DFT results

amorphous MoO3 with 4.1 OH/nm² (model of the native oxide on Mo), reaction O-[C6H11]* + HfCl4 → O-HfCl3* + [C6H11]Cl at a full inhibitor layer of 3-hexyne (bound by hexyne + H* → C6H11*; 2.7 per nm²), surface cell area 1.46 nm², p = 10 Pa by transition-state theory on r²SCAN+rVV10 (remark: not checked against measurements; from a constrained structure, not a true saddle; its electronic state is in doubt; one patch of a glass that a learned potential made; other bonds change too; with estimated vibrations) => Arrhenius activation energy of the surface reaction starting from the adsorbed state at 250 °C 0.55 eV, log10 of the prefactor of the reaction from the adsorbed state in s⁻¹ at 250 °C 13.6, log k (base 10, k in s⁻¹) for the surface reaction from the adsorbed state at 250 °C 8.3, log10 of the rate constant of the reverse reaction in s⁻¹ at 250 °C 11.8, decadic logarithm of the reaction probability per incident molecule at 250 °C -0.3
surface reaction CH3CH_ads → CH3_ads + CH_ads on CoSi2(111), Si termination by rev-vdW-DF2 (remark: not checked against measurements) => energy change of the surface reaction, each species adsorbed on its own 0.63 eV